Computed values

At the r2SCAN level, tetragonal Ba₂ScAsS₂O₄ (I4/mmm) shows a direction-averaged hole mass mh (harmonic mean) of 0.680 m_e. At the r²SCAN-L level, monoclinic Zn₆SSe₂Te₃ (Pm) shows a direction-averaged hole mass mh (harmonic mean) of 0.274 m_e. According to N12, trigonal MgCd₂STe₂ (P3m1) has a direction-averaged hole mass mh (harmonic mean) of 0.243 m_e, a GH of 15.74 GPa, a modulus of elasticity (Hill average) of 42.02 GPa, an elastic stiffness coefficient c11 of 66.58 GPa and an elastic stiffness coefficient c12 of 30.61 GPa. At the PBEsol level, rhombohedral Al₃B₂P₅ (R3m) shows a direction-averaged hole mass mh (harmonic mean) of 0.347 m_e, a GH of 60.12 GPa, a modulus of elasticity (Hill average) of 150.7 GPa, an elastic stiffness coefficient c11 of 176.6 GPa and an elastic stiffness coefficient c12 of 51.13 GPa. According to LDA, orthorhombic NaCd₂InSe₂S₂ (Fmm2) has a direction-averaged hole mass mh (harmonic mean) of 0.341 m_e and an alloy formation enthalpy from the I4̄2m parent compounds NaCd₂InS₄ and NaCd₂InSe₄ of 2.270 meV/atom. According to LDA, rhombohedral SrSnSe₂ (R3̄m) has a direction-averaged hole mass mh (harmonic mean) of 0.271 m_e, a GH of 29.25 GPa, a modulus of elasticity (Hill average) of 74.35 GPa, an elastic stiffness coefficient c11 of 88.52 GPa and an elastic stiffness coefficient c12 of 27.26 GPa. At the PBEsol level, tetragonal Mg₂CdZnS₄ (I4̄2m) shows a direction-averaged hole mass mh (harmonic mean) of 0.484 m_e, a GH of 20.91 GPa, a modulus of elasticity (Hill average) of 56.49 GPa, an elastic stiffness coefficient c11 of 80.19 GPa and an elastic stiffness coefficient c12 of 56.11 GPa. According to PBEsol, rhombohedral Ga₇AlAs₇P (R3m) has a direction-averaged hole mass mh (harmonic mean) of 0.109 m_e, a GH of 43.78 GPa, a modulus of elasticity (Hill average) of 109.0 GPa, an elastic stiffness coefficient c11 of 137.3 GPa and an elastic stiffness coefficient c12 of 42.33 GPa. At the BLYP level, Mg2AsN3 (Cmc21) shows a direction-averaged hole mass mh (harmonic mean) of 1.305 m_e. According to r2SCAN, monoclinic Ca₃NbVO₈ (Cm) has a direction-averaged hole mass mh (harmonic mean) of 2.540 m_e and a highest Gamma-point phonon wavenumber of the calculated cell of 913.7 cm-1. At the r2SCAN level, rhombohedral CsK₂Al₃Bi₃H₃ (R3) shows a direction-averaged hole mass mh (harmonic mean) of 0.139 m_e, a highest Gamma-point phonon wavenumber of the calculated cell of 1604 cm-1 and an alloy formation enthalpy from the P3m1 parent compounds CsAlBiH and KAlBiH of 5.204 meV/atom. According to r2SCAN, monoclinic MgSnSiO₅ (Cc) (remark: doubtful) has a direction-averaged hole mass mh (harmonic mean) of 3.350 m_e.